Simulation summary

Compound	Space group	Case	Functional	Remark	Result
binding of the C<sub>5</sub>H<sub>7</sub>O<sub>2</sub>⁻ anion to [Pt(H<sub>2</sub>O)<sub>4</sub>]²⁺ yielding [Pt(C<sub>5</sub>H<sub>7</sub>O<sub>2</sub>)(H<sub>2</sub>O)<sub>2</sub>]⁺ + 2 H<sub>2</sub>O in water	-	ligand, in any protonation state: acetylacetonate	ωB97M-V/SMD//B3LYP-D4 with 12 explicit outer waters plus a DLPNO-CCSD(T) correction found without them	the same calculation in ωB97M-V/SMD missed its lab check; the method's mean absolute error on like measurements is 2.3 log units	log10 K<sub>assoc</sub> at T = 25 °C 15.7
amorphous WO3 with 4.1 OH per nm² (a model of tungsten's native oxide)	-	reaction Hf(MeCp)2Me(OMe) → Hf(MeCp)2(OMe)* + Me* (Hf(MeCp)2Me(OMe) = methoxo(methyl)bis(methylcyclopentadienyl)hafnium), 1.46 nm² cell, gas at 10 Pa	transition-state theory on optB88-vdW//r2SCAN+rVV10	r2SCAN+rVV10 missed its lab check on sticking probabilities; a lower path may exist; one patch of a glass that a learned potential made; with estimated vibrations	log10 of the site-normalized net reaction rate in s⁻¹ at 150 °C, with competing channels neglected -3.6; log10 of the site-normalized net reaction rate in s⁻¹ at 250 °C, with competing channels neglected -3.6; log10 of the site-normalized net reaction rate in s⁻¹ at 350 °C, with competing channels neglected -3.7; log10 of the site-normalized net reaction rate in s⁻¹ at 450 °C, with competing channels neglected -4.1
gas-phase electron-impact dissociative ionization Sc(SiH<sub>3</sub>)Cl<sub>2</sub> + e⁻ → Cl⁺ + Sc(SiH<sub>3</sub>)Cl + 2e⁻	-	-	ωB97M-V//ωB97X-D3(BJ)	not checked against measurements	0 K thermochemical threshold energy 18.10 eV
layer-ordered wurtzite AlN with Sc on 16.7% of cation sites, filling one basal plane after the next adjacent one	-	Al<sub>40</sub>Sc<sub>8</sub>N<sub>48</sub> periodic cell, no epitaxial constraint, relaxed lattice, free of domain walls	HSE06	-	piezoelectric modulus d<sub>33</sub> 7.2 pm/V; piezoelectric modulus d<sub>31</sub> -2.9 pm/V; piezoelectric modulus d<sub>15</sub> -3.7 pm/V; d<sub>33</sub>,f of a substrate-clamped film along the c axis 4.97 pm/V
BHBr(ads) → BH(ads) + Br(ads) on the W(110) surface	-	-	optB88-vdW//rev-vdW-DF2	not checked against measurements	reaction energy with each species adsorbed separately -0.93 eV
reaction Ti(CH3CH(CH3)O)(NH3)* → Ti(CH3CH(CH3)OH)(NH2)* on N/Ti-terminated TiN(100)	-	-	RPBE//rev-vdW-DF2	a reactant or product has no intact minimum	E<sub>a</sub> from the adsorbed reactant 1.06 eV
wet-etch step in which HF<sub>2</sub>⁻(aq) breaks the Si-Si bond of SiH<sub>2</sub>(OH)-Si(SiH<sub>3</sub>)<sub>2</sub>GeH<sub>3</sub> (cluster model of SiGe)	-	associative pathway, 3 additional explicit waters, etchant concentration 1 mol/L	ωB97M-V/SMD//B3LYP-D4	this method missed its lab check; no saddle was found, so a constrained structure stands in for it	electronic energy of the first transition state (Si–O bond formation with 2 hydrogen transfers) with respect to the isolated reactants 19.2 kJ mol⁻¹
BH adsorbed on Ir(111)	-	-	rev-vdW-DF2	-	q<sub>ads</sub> (Bader) 0.30 e; work function change upon adsorption at one adsorbate per 1.03 nm² 0.01 eV; highest harmonic wavenumber of the adsorbate 2528 cm⁻¹
Ba-doped polar orthorhombic ZrO<sub>2</sub> (Pca2₁) with Ba on 3.12% of cation sites and charge-compensating vacancies on 1.56% of O sites	-	(001)-oriented film at +2% biaxial strain, single Zr<sub>31</sub>BaO<sub>63</sub> special quasirandom structure	r2SCAN+rVV10	-	density 5.857 g/cc; effective polar-mode frequency 278 cm⁻¹
amorphous SiO<sub>2</sub> with 4.1×10¹⁴ OH/cm²	-	reaction O-H* + Hf(NO3)4 → O-Hf(NO3)3* + HNO3, cell footprint 1.45 nm², gas pressure set to 10 Pa	transition-state theory on optB88-vdW//r2SCAN+rVV10	not checked against measurements; one patch of a glass that a learned potential made; the slab has a lower form	activation energy from the local Arrhenius slope for gaseous product desorption at 250 °C 0.58 eV; log10 of the first-order rate constant for desorption of the gaseous product in s⁻¹ at 250 °C 12.4
formation of the neutral aqueous complex [MnF<sub>3</sub>(H<sub>2</sub>O)<sub>3</sub>] from [MnF<sub>2</sub>(H<sub>2</sub>O)<sub>4</sub>]⁺ and F⁻ with release of H<sub>2</sub>O	-	-	r2SCAN-D4/SMD//B3LYP-D4 with no outer waters	the same calculation in ωB97M-V/SMD missed its lab check; the method's mean absolute error on like measurements is 8.8 log units	log10 K<sub>assoc</sub> at T = 25 °C 19.1
RhCl on the (111) surface of rhodium precovered with 3.0 chlorine atoms per nm²	-	slab area 1.01 × 10⁻¹⁴ cm² per cell	rev-vdW-DF2	-	q<sub>ads</sub> (Bader) -0.21 e; adsorption-induced work function change -0.08 eV; highest harmonic wavenumber of the adsorbate 241 cm⁻¹
amorphous Al<sub>2</sub>O<sub>3</sub> with 7.2×10¹⁴ OH/cm²	-	inhibitor layer of (tert-butyl)(dimethylamino)dimethylsilane (bound by SiMe2(tBu)(NMe2) + H* → SiC6H15* + C2H7N), 1.11 nm² of surface per supercell	ωB97M-V//r2SCAN+rVV10	r2SCAN+rVV10 missed its lab check on layers' densities and losses; one patch of a glass that a learned potential made; the slab has a lower form; this layer may not form	saturation uptake per unit area, until sites run out or further molecules gain over 0.6 eV less than the first 1.8 molecules per nm²
CaZn<sub>2</sub>Si<sub>2</sub>	I4/mmm	relaxed using the r2SCAN functional	PBEsol	-	Sharvin conductance per unit area through the (001) plane 0.270 ×10¹⁵ S/m²; Sharvin conductance per unit area through the (100) plane 0.349 ×10¹⁵ S/m²; Sharvin conductance per unit area through the (110) plane 0.343 ×10¹⁵ S/m²; Sharvin conductance per unit area through the (101) plane 0.344 ×10¹⁵ S/m²; Sharvin conductance per unit area through the (111) plane 0.341 ×10¹⁵ S/m²
Cu (copper)	Fm-3m	Ar hopping between interstitial positions, in its equilibrium configuration Ar kicks out a host Cu atom and occupies its site	r2SCAN	not checked against measurements; the small cell strains the interstitial, raising its energy; the small cell strains the saddle, raising its energy; reaching this path from the most stable site may cost more	activation barrier for 3D migration neglecting zero-point vibrational energy 0.43 eV; E<sub>m</sub> (3D diffusion, with ZPE) 0.44 eV
amorphous InGaZnO<sub>4</sub> cooled from the melt at 3 K/ps	-	O atom (bonded to 4 In; 3.81 Å from the defect) at an O vacancy (charge 0; the missing O was bonded to 1 In, 1 Ga and 2 Zn; nearest metals Ga at 1.6 Å, Zn at 1.9 Å, Zn at 2.5 Å, In at 2.5 Å and Ga at 3.5 Å)	r2SCAN	not checked against measurements; a learned potential made the glass; with the core hole its sign may differ	O 1s binding energy shift without final-state effects, relative to the O average in the defect-free film 0.68 eV; initial-state O 1s core-level shift (CLS) from the same atom's binding energy in the pristine structure -0.10 eV